Simulation summary

[r2SCAN+rVV10] a-Si3N4 with an areal density of 4.3 per nm² for NH2 and 4.3 per nm² for NH, reaction [C4H10O3Si]H* + MoCl5 → [C4H10O3Si]MoCl4* + HCl at a full inhibitor layer of butyltrihydroxysilane (bound by Si(nBu)(OH)3 + NH2* → SiC4H11O3* + NH3; 3.4 per nm²), 1.16 nm² supercell (remark: not checked against measurements; its edge-sharing tetrahedra may be unusually reactive; one patch of a glass that a learned potential made; the slab has a lower form): energy change of reaction from isolated reactants to adsorbed products = -0.10 eV, net reaction energy with reactants and products at infinite separation = 0.08 eV
[transition-state theory on optB88-vdW//r2SCAN+rVV10] TiN(100) (clean surface), reaction Mo(cht)(CO)3 → C10H7MoO3* + H* (by C-H scission, on the surface's metal atoms; Mo(cht)(CO)3 = tricarbonyl(cycloheptatriene)molybdenum) at a full inhibitor layer of aniline (bound by aniline → C6H6N* + ½ H2; 4.5 per nm²), in-plane cell area 1.78 nm², pressure of the gas 10 Pa (remark: not checked against measurements; from a constrained structure, not a true saddle; other bonds change too; with estimated vibrations): Arrhenius activation energy Ea with the adsorbed state as initial state, T = 250 °C = 4.58 eV, log10 of the first-order rate constant for reaction of the adsorbed species, in s⁻¹, at 250 °C = -33.3, log10 of the reactive sticking probability at 250 °C = -46.2
[r2SCAN+rVV10] bare Co(0001) surface, bis(ethylcyclopentadienyl)ruthenium adsorbed on a full inhibitor layer of bis(dimethylamino)dimethylsilane (bound by SiMe2(NMe2)2 → SiC6H17N2* + ½ H2; 0.7 per nm²), 1.47 nm² supercell (remark: not checked against measurements): molecular adsorption energy, E(surface + molecule) − E(surface) − E(molecule) = -1.07 eV
[transition-state theory on ωB97M-V//r2SCAN+rVV10] OH-terminated amorphous HfO2 (6.7 OH nm⁻²), reaction O-H* + Hf(NEtMe)4 → O-Hf(NEtMe)3* + HNEtMe (Hf(NEtMe)4 = tetrakis(ethylmethylamido)hafnium) at a full inhibitor layer of (dimethylamino)trimethylsilane (bound by SiMe3(NMe2) + H* → SiC3H9* + C2H7N; 2.5 per nm²), in-plane cell area 1.19 nm², pressure of the gas 10 Pa (remark: not checked against measurements; a surface atom is drawn up, over an unknown barrier; one patch of a glass that a learned potential made; other bonds change too; with estimated vibrations): decadic logarithm of the rate constant for release of the gaseous product from the surface in s⁻¹ at 250 °C = 9.3
[transition-state theory on r2SCAN+rVV10] OH-terminated amorphous SiO2 (4.1 OH nm⁻²), reaction [C2H3O2]* + Ru(cymene)(chd) → [C2H3O2]Ru(cymene)* + chd (Ru(cymene)(chd) = (1,3-cyclohexadiene)(p-cymene)ruthenium) at a full inhibitor layer of acetic acid (bound by AcOH + OH* → C2H3O2* + H2O; 3.4 per nm²), in-plane cell area 1.45 nm², pressure of the gas 10 Pa (remark: not checked against measurements; from a constrained structure, not a true saddle; one patch of a glass that a learned potential made; the products lie above the transition state; the slab has a lower form; with estimated vibrations): common logarithm of the net per-site reaction rate in s⁻¹ at 150 °C, competition from other reactions ignored = -31.7, common logarithm of the net per-site reaction rate in s⁻¹ at 250 °C, competition from other reactions ignored = -25.4, common logarithm of the net per-site reaction rate in s⁻¹ at 350 °C, competition from other reactions ignored = -21.3
[r2SCAN+rVV10] bare W(110), (cyclopentadienyl)tris(dimethylamido)hafnium adsorbed on a full inhibitor layer of butyltrihydroxysilane (bound by Si(nBu)(OH)3 → SiC4H11O3* + ½ H2; 5.4 per nm²), less one molecule per cell,, 1.48 nm² cell (remark: the reference layer relaxed to a lower form): shortest distance from the molecule's Hf to an inhibitor's H = 3.45 Å, h(Hf) of the precursor above the uppermost heavy atom of the unperturbed layer = 3.1 Å, net Bader charge on the adsorbed molecule = 0.02 e
[transition-state theory on rev-vdW-DF2//r2SCAN+rVV10] native W oxide modelled as amorphous WO3 at an OH density of 4.1 nm⁻², after the reaction O-H* + MoO2Br2 → O-MoO2Br* + HBr, reaction MoO2Br* + H2 → MoHOBr(OH)*, in-plane cell area 1.46 nm², pressure of the gas 10 Pa (remark: not checked against measurements; one patch of a glass that a learned potential made; the product can fall back, so it assumes a further step that takes 1 s; with estimated vibrations): common logarithm of the net per-site reaction rate in s⁻¹ at 150 °C, competition from other reactions ignored = -16.1, common logarithm of the net per-site reaction rate in s⁻¹ at 250 °C, competition from other reactions ignored = -15.2, common logarithm of the net per-site reaction rate in s⁻¹ at 350 °C, competition from other reactions ignored = -14.7, common logarithm of the net per-site reaction rate in s⁻¹ at 450 °C, competition from other reactions ignored = -14.3
[r2SCAN+rVV10] bare Ru(0001), inhibitor layer of butylsilane (bound by SiH3(nBu) → SiC4H10* + H2), 1.57 nm² cell, 0.6 molecules per nm²: average total Bader charge of the largest chemisorbed fragment of a molecule = 0.50 e
[r2SCAN+rVV10] bare Cu(111), reaction C8H17S* + H2 → OctSH + H* at a full inhibitor layer of 1-octanethiol (bound by OctSH → C8H17S* + ½ H2; 6.1 per nm²), 1.48 nm² cell: Bader charge of the reacting S atom at the transition state = -0.33 e
[r2SCAN+rVV10] 2×1-reconstructed Si(100) with both atoms of each dimer terminated by one H apiece, reaction Si-H* + Hf(OiPr)4 → Si-Hf(OiPr)3* + iPrOH (Hf(OiPr)4 = tetraisopropoxohafnium), 2.36 nm² supercell: dTS(H–O) of the bond formed in the reaction = 1.12 Å, dTS(Hf–Si) of the bond formed in the reaction = 3.66 Å, dTS(Si–H) of the bond cleaved in the reaction = 1.94 Å, lower bound on the saddle-point imaginary frequency = 136 cm-1
[HSE06-D3(BJ)//r2SCAN+rVV10] wurtzite CoO(0001) with 5.7 bridging OH per nm² (a model of cobalt's native oxide), reaction Ru(tmm)(CO)3 → Ru(tmm)(CO)2* + CO (Ru(tmm)(CO)3 = tricarbonyl(trimethylenemethane)ruthenium) at a full inhibitor layer of 3-hexyne (bound by hexyne + H* → C6H11*; 2.8 per nm²), less one molecule per cell,, 1.40 nm² cell (remark: not checked against measurements): energy change of reaction from isolated reactants to adsorbed products = 0.54 eV, net reaction energy with reactants and products at infinite separation = 0.54 eV
[r2SCAN+rVV10] O-precovered Mo(110) (θ = 0.5 ML, threefold hollows, 2×1 structure), reaction Ru(EtCp)2 → C14H17Ru* + H* (by C-H scission, on the surface's metal atoms; Ru(EtCp)2 = bis(ethylcyclopentadienyl)ruthenium) at a full inhibitor layer of butanethiol (bound by BuSH → C4H9S* + ½ H2; 5.0 per nm²), less one molecule per cell,, 1.82 nm² supercell (remark: an unconfirmed saddle; the reference layer relaxed to a lower form): Bader charge of the reacting Mo atom at the transition state = 0.88 e, Bader charge of the reacting C atom at the transition state = -0.18 e, Bader charge of the reacting H atom at the transition state = -0.28 e
[transition-state theory on r2SCAN+rVV10] Si0.5Ge0.5(100) carrying OH on the Si and H on the Ge of each dimer, alternately on either side of the row, reaction O-[C3H9Si]* + MoCl5 → O-MoCl4* + [C3H9Si]Cl at a full inhibitor layer of (dimethylamino)trimethylsilane (bound by SiMe3(NMe2) + H* → SiC3H9* + C2H7N; 3.3 per nm²), in-plane cell area 1.22 nm², pressure of the gas 10 Pa (remark: not checked against measurements; a higher saddle may lie on the way; an electron may have moved between the precursor and the surface; from a constrained structure, not a true saddle; one random arrangement of the alloy; with estimated vibrations): Arrhenius activation energy Ea with the adsorbed state as initial state, T = 400 °C = 3.83 eV, log10 of the prefactor of the reaction from the adsorbed state in s⁻¹ at 400 °C = 12.8, log10 of the first-order rate constant for reaction of the adsorbed species, in s⁻¹, at 400 °C = -15.9, log10 of the reactive sticking probability at 400 °C = -27.9
[transition-state theory on HSE06-D3(BJ)//r2SCAN+rVV10] amorphous MoO3 with 4.1 OH/nm² (model of the native oxide on Mo), bis(ethylcyclopentadienyl)ruthenium adsorbed on a full inhibitor layer of butanethiol (bound by BuSH + OH* → C4H9S* + H2O; 4.1 per nm²), less one molecule per cell,, in-plane cell area 1.46 nm², pressure of the gas 10 Pa (remark: not checked against measurements; one patch of a glass that a learned potential made; with estimated vibrations): log10 θeq of the intact molecule at 250 °C, neglecting reactions = -7.2
[transition-state theory on r2SCAN+rVV10] rutile SnO2(110), hydroxylated (terminal OH: 4.7 nm⁻², bridging OH: 4.7 nm⁻²), reaction O-H* + RuCp2 → O-Ru(C5H5)* + CpH (RuCp2 = bis(cyclopentadienyl)ruthenium), in-plane cell area 1.29 nm², pressure of the gas 10 Pa (remark: this method missed its lab check on sticking probabilities; an electron probably moves on adsorption; other bonds change too; sensitive to the slab's thickness): common logarithm of the net per-site reaction rate in s⁻¹ at 150 °C, competition from other reactions ignored = -16.9, common logarithm of the net per-site reaction rate in s⁻¹ at 250 °C, competition from other reactions ignored = -12.8, common logarithm of the net per-site reaction rate in s⁻¹ at 350 °C, competition from other reactions ignored = -10.0, common logarithm of the net per-site reaction rate in s⁻¹ at 450 °C, competition from other reactions ignored = -8.1
[transition-state theory on optB88-vdW//r2SCAN+rVV10 (no better than guessing on published processes)] bare Mo(110) versus α-cristobalite SiO2(101) with 4.9 Cl per nm², initial uptake of bis(ethylbenzene)molybdenum with no inhibitor, precursor at 10 Pa (remark: r2SCAN+rVV10 missed its lab check on sticking probabilities; first steps on ideal surfaces, not a film's selectivity; this approach missed its lab check on selectivity; uptake on Mo(110) may be too high; uptake on chlorinated cristobalite is rough): log10 of the uptake rate on Mo(110) over that on chlorinated cristobalite (150 °C) = 24.5, log10 of the uptake rate on Mo(110) over that on chlorinated cristobalite (250 °C) = 20.6, log10 of the uptake rate on Mo(110) over that on chlorinated cristobalite (350 °C) = 18.0
[transition-state theory on ωB97M-V//r2SCAN+rVV10] hydroxylated monoclinic ZrO2(-111), with 4.5 bridging OH per nm², carrying the product of Ru(dmbd)(CO)3 → Ru(dmbd)(CO)2* + CO, reaction Ru(dmbd)(CO)2* + H2 → Ru(dmbd)(CO)(H2)* + CO, in-plane cell area 1.33 nm², pressure of the gas 10 Pa (remark: not checked against measurements): log10 of the first-order rate constant for reaction of the adsorbed species, in s⁻¹, at 250 °C = -4.3
[transition-state theory on r2SCAN+rVV10] AlN(0001), with NH2 on three in four of the top Al atoms and NH3 on the rest, carrying the product of N-H* + MoO2(acac)2 → N-MoO(OH)(acac)2*, reaction MoO(OH)(acac)2* + H2 → MoHO(OH)(acac)* + Hacac, in-plane cell area 1.00 nm², pressure of the gas 10 Pa (remark: not checked against measurements; an unconfirmed saddle; the adsorbed and transition states count from slightly different forms of the surface; the polar slab has an unscreened field; the precursor's own reaction is doubtful; the saddle covers only part of the step; with estimated vibrations): Arrhenius activation energy Ea with the adsorbed state as initial state, T = 250 °C = 1.07 eV, log10 of the prefactor of the reaction from the adsorbed state in s⁻¹ at 250 °C = 12.3, log10 of the first-order rate constant for reaction of the adsorbed species, in s⁻¹, at 250 °C = 1.9
[r2SCAN+rVV10] amorphous RuO2 film on Ru(0001) bearing 3.8 OH/nm² (model of the native oxide on Ru), reaction Ru(EtCp)2 → C14H17Ru* + H* (by C-H scission; Ru(EtCp)2 = bis(ethylcyclopentadienyl)ruthenium) at a full inhibitor layer of bis(dimethylamino)dimethylsilane (bound by SiMe2(NMe2)2 + H* → SiC4H12N* + C2H7N; 1.9 per nm²), less one molecule per cell,, 1.57 nm² supercell (remark: not checked against measurements; one patch of a glass that a learned potential made): energy change of reaction from isolated reactants to adsorbed products = -0.03 eV